Calculated properties

According to DFT-PBEsol, a RuMg3C4(100) slab (Immm) (6.8 Å film) has a mean nearest-neighbour distance of 1.796 angstrom, a geometric slab thickness excluding atomic radii of 5.471 angstrom and a shortest nearest-neighbor distance of 1.300 angstrom.
At the HSE06@PBE level, a neutral niobium-on-lithium antisite defect in NbTaLi2O6 (Amm2) (30-atom cell) shows a calculated largest Eg near the Fermi energy of 3.109 eV and a calculated energy of the lowest unoccupied state relative to the highest occupied state of 1.121 eV.
According to DFT-PBEsol, the (110) surface of LiVF4 (I41/a) (3.4 Å film) has an E_surf of 0.1 J m⁻².
According to DFT-r2SCAN, a TaTiC(11-20) slab (P3m1) (7.6 Å film) has an E_surf of 3.2 J m⁻².